Computed values

DFT-PBEsol predicts that ordered MgTe₀.₇₅Se₀.₂₅ (No. 25) has a largest normal-mode wavenumber at the simulation cell's Brillouin-zone center of 289.4 cm^-1.
DFT-r2SCAN predicts that Si₂GeS₆ (No. 43) has a largest normal-mode wavenumber at the simulation cell's Brillouin-zone center of 597.3 cm^-1 and a mixing energy relative to GeS₂ and SiS₂ in the Fdd2 structure of -3.731 meV per atom.